bare Ru(0001), reaction C4H9S* → C4H9* + S* at a full inhibitor layer of butanethiol (bound by BuSH → C4H9S* + ½ H2; 5.7 per nm²), 1.57 nm² cell by transition-state theory on optB88-vdW//r²SCAN+rVV10 (remark: r2SCAN+rVV10 missed its lab check on layers' densities and losses) -> forward Arrhenius activation energy at 250 °C 0.68 eV, log10 of the first-order rate constant of the forward reaction in s⁻¹ at 250 °C 6.5, log10(forward TOF / s⁻¹) at 250 °C, without the back reaction 6.5
Cu₂O(100) with a bridging OH density of 5.6 nm⁻², as a model of the native oxide on Cu, reaction C6H11O* + H* → C6H12O at a full inhibitor layer of 3-hexyne (bound by hexyne + H* → C6H11*; 2.8 per nm²), 1.43 nm² supercell by transition-state theory on optB88-vdW//r²SCAN+rVV10 (remark: r2SCAN+rVV10 missed its lab check on layers' densities and losses) -> forward Arrhenius activation energy at 250 °C 1.37 eV, log10 of the first-order rate constant of the forward reaction in s⁻¹ at 250 °C -0.9, log10 of the rate constant of the reverse reaction in s⁻¹ at 250 °C 12.7, Arrhenius activation energy for desorption of the gaseous product at 250 °C 1.47 eV, log10 of the desorption rate constant of the gaseous product in s⁻¹ at 250 °C 5.0
bare W(110), reaction C2H3O2* → C2H3O* + O* at a full inhibitor layer of acetic acid (bound by AcOH → C2H3O2* + ½ H2; 7.4 per nm²), 1.48 nm² cell by transition-state theory on rev-vdW-DF2//r²SCAN+rVV10 (remark: r2SCAN+rVV10 missed its lab check on layers' densities and losses) -> forward Arrhenius activation energy at 250 °C 2.08 eV, log10 of the first-order rate constant of the forward reaction in s⁻¹ at 250 °C -6.8, log10(forward TOF / s⁻¹) at 250 °C, without the back reaction -6.8
amorphous HfO2 with 6.7 OH per nm², reaction C2H5O* + H* → EtOH at a full inhibitor layer of ethanol (bound by EtOH + OH* → C2H5O* + H2O; 5.9 per nm²), 1.19 nm² cell by transition-state theory on r²SCAN+rVV10 (remark: this method missed its lab check on layers' densities and losses; one patch of a glass that a learned potential made) -> forward Arrhenius activation energy at 250 °C 0.48 eV, log₁₀(A_f/s⁻¹) at 250 °C 13.7, log10 of the first-order rate constant of the forward reaction in s⁻¹ at 250 °C 9.0, log10 of the rate constant of the reverse reaction in s⁻¹ at 250 °C 10.3, Arrhenius activation energy for desorption of the gaseous product at 250 °C 0.83 eV, log10(ν_des / s⁻¹) of the gaseous product at 250 °C 17.3